Simulation summary

[LAK on r2SCAN geometries] InGaZnO4 (amorphous, quench rate = 270 K/ps), O atom (bonded to 3 In and 1 Zn; 3.07 Å from the defect) at an O vacancy holding two H (charge +2; as one H on metal and a hydroxyl; the missing O was bonded to 2 In and 2 Zn; nearest metals Zn at 1.7 Å, Zn at 1.9 Å, In at 2.9 Å, In at 3.4 Å and Ga at 3.5 Å) (remark: such values missed their lab check; a learned potential made the glass; includes a lasting rearrangement of the glass): ¹⁷O QCC (C_Q) = -2.69 MHz